Task: estimate the DFT-r2SCAN result for P impurity at the fcc Ir Σ9 (114)[1-10] symmetric tilt GB (substituting for Ir, 3.19 solute atoms per nm²) (remark: a lower structure may exist).
Answer: closest P-Ir approach 2.33 angstrom, closest P-P approach 2.72 angstrom, Bader charge of the P solute 0.35 e and expansion normal to the boundary relative to the clean boundary -0.15 angstrom